Computed values

formula & symmetry & case & functional & remark & largest on-site spin moment [Bohr magnetons] \\
\hline
In$_{2}$MnZr$_{2}$S$_{6}$ & C2/m, no. 12 & (010) surface plane, 16.3 Å film & HSE06 & not the ground state & 4.534 \\
Cs$_{2}$NaTiF$_{6}$ & Fm$\bar{3}$m, no. 225 & (110) surface plane, 9.3 Å film & LDA & - & 0.958 \\